First-principles data

With DFT (PBEsol), we obtain for the (010) surface of Mo2Si3Ge (Amm2) (6.8 Å film) a density of states within about 0.2 eV of the Fermi level of 0.700 states/eV per atom.

With hybrid DFT (HSE06), we obtain for the (111) surface of Cs2PoI6 (Fm-3m) (20.3 Å film) an electron affinity of 3.9 eV.

With DFT (PBEsol), we obtain for Co8Fe4GeSi3 (No. 123) a largest spin moment on one atom of 2.762 μB.

With DFT (PBEsol), we obtain for the (101) face of barium nickel gold phosphide (BaNiAuP) (No. 129) (3.7 Å film) an ionization energy of 4.4 eV.

With DFT (PBEsol), we obtain for Pd6Au5Al intermetallic (No. 71) a theoretical band gap of 0.0 eV.

With TASK, we obtain for Se_Ag^0 in AgF5Se (No. 9) (28-atom cell) a net spin moment of the cell of 3 μB and a largest spin moment on one atom of 1.855 μB.

With DFT (PBEsol), we obtain for In_La^0 in La2Pd4InAl3 intermetallic (No. 21) (30-atom cell) a density of states within about 0.4 eV of the Fermi level of 0.592 states/eV per atom.

With HLE17, we obtain for Nb3Mo intermetallic (No. 225) a density of states within about 0.4 eV of the Fermi level of 1.141 states/eV per atom.

With DFT-LDA, we obtain for tin sulfide (SnS2) (No. 227) a longitudinal speed of sound in a polycrystal of 4.298 km/s, a transverse speed of sound in a polycrystal of 2.543 km/s and an elastic Debye temperature of 296.0 K.

With HISS, we obtain for SrCaRu4Ga10 intermetallic (No. 12) (remark: doubtful: the cell and its end members may not have kept one structure) an energy of mixing from SrRu2Ga5 and CaRu2Ga5 in the Immm structure of 0.738 meV/atom.

With vdW-DF-C09, we obtain for the (10-11) face of copper silicide (Cu3Si2) (No. 166) (6.9 Å film) a work function of 4.5 eV.

With r2SCAN+rVV10, we obtain for BaBrHO(010) (No. 62) (4.3 Å film) a theoretical band gap of 4.8 eV.